DFT-PBEsol gives Zr3C2 in R-3m a net magnetic moment μ of 0.00 μ_B/atom.